A (010)-oriented surface of Tutton salt Cs₂Cr(SO₄)₂·6H₂O (terminated by O over H, from the bulk band edges) was studied in HSE06 hybrid DFT, where its VBM depth below vacuum equals 5.11 eV. A (110)-oriented surface of gold tin antimonide Au₄SnSb₃ (Pm3̄m, no. 221) (terminated by a half-occupied layer of Au₂Sb₂ over Au₂SnSb) was studied in r2SCAN meta-GGA, where its average surface stress (fxx + fyy)/2 (positive in tension) equals 1.1 N/m. Antimony on the tin site in lithium tin selenide Li₂SnSe₃ (Cc, no. 9) was studied in DD-RSH-CAM, where its (+/0) level relative to the valence band maximum equals 1.74 eV, its (+/0) level's depth below the conduction band minimum equals 1.14 eV, its (0/-) level relative to the valence band maximum equals 2.12 eV and its (0/-) level's depth below the conduction band minimum equals 0.76 eV. Within HSE06 hybrid DFT, Al on Ge's site in ilmenite-type MgGeO3 (R-3) (remark: further charges may be stable) is found to have a (0/-) level relative to the valence band maximum of 0.98 eV and a (0/-) level's depth below the conduction band minimum of 4.96 eV. A (001)-oriented surface of Nb₂O₅ (diniobium pentoxide) (P1, no. 1) (terminated by 3 O over O, 3 O and 4 Nb, from the bulk band edges) was studied in HSE06 hybrid DFT, where its EA equals 4.06 eV. In experiments on Nb2O5 (phase not stated), the electron affinity is 4.25 eV (from conduction band minimum versus vacuum). Within HSE06 hybrid DFT, a (110)-oriented surface of MgMn₂O₄ (magnesium manganese(III) oxide) (Cm, no. 8) (terminated by a half-occupied layer of Mn over Mn and 4 O, from the bulk band edges) is found to have a VBM depth below vacuum of 4.07 eV. Silicon on the gallium site in Lu₃Ga₅O₁₂ (LuGG) (Ia3̄d, no. 230) (site 24d at 0.38 0 0.25) was studied in HSE06 hybrid DFT, where its (+/0) level relative to the valence band maximum equals 5.18 eV and its (+/0) level's depth below the conduction band minimum equals 0.03 eV. Within r2SCAN+U, a (100)-oriented surface of Fe₂O₅Te (P2₁/c, no. 14) (terminated by O over Te, from the bulk band edges) is found to have an EA of 3.78 eV. Within r2SCAN with HSE06 band edges, interstitial hydrogen in stannite CZGeSe (in the growth that favours it most) is found to have a formation energy ΔEf with the Fermi level at the center of the bandgap of 1.67 eV. Within r2SCAN+rVV10, C8H6Cl2Cu2N4 (P21/c) is found to have a shortest C–H distance of 1.08 Å, a shortest C–N distance of 1.33 Å, a first-neighbor distance r(C–C) of 1.38 Å, a shortest Cu–N distance of 1.92 Å and a shortest Cu–Cl distance of 2.29 Å. Within r2SCAN+rVV10 with HSE06 band edges, the antimony vacancy in Ba₂Li₂SbAs (P6̄m2, no. 187) (remark: further charges may be stable) is found to have a number of unpaired spins in charge state +2 of 1 and a number of unpaired spins in charge state +1 of 0.00. Ge on Si's site next to Ti on Si's site in β-Si3N4 (P63/m) was studied in r2SCAN meta-GGA, where its ΔE relative to the closest pair (lowest found, q = 0, d = 3.89 Å) equals -0.06 eV. A (101̄4)-oriented surface of lanthanum cobalt iron oxide La₂CoFeO₆ (R3̄, no. 148) (terminated by 2 O over La₂CoFeO₂) was studied in r2SCAN+U, where its outward displacement of the outermost O atoms relative to the slab centre equals -0.22 Å. Te on Ag's site in Ag6W3O8(TeO3)4 (C2/c) (site 8f at 0.11 0.15 0.7) was studied in r2SCAN with HSE06 band edges, where its (3+/+) level relative to the valence band maximum equals 1.64 eV, its (3+/+) level's depth below the conduction band minimum equals 2.25 eV, its (+/-) level relative to the valence band maximum equals 2.05 eV and its (+/-) level's depth below the conduction band minimum equals 1.84 eV. the iron rhodium selenide Fe₂RhSe₄ (C2/m, no. 12) was studied in r2SCAN+rVV10, where its total magnetic moment per atom equals 0.00 Bohr magnetons per atom. A random solid solution of CuAl₀.₂₃₃Sc₀.₇₆₇O₂ (P6₃/mmc, no. 194) was studied in HSE06 hybrid DFT, where its calculated band gap equals 3.59 eV.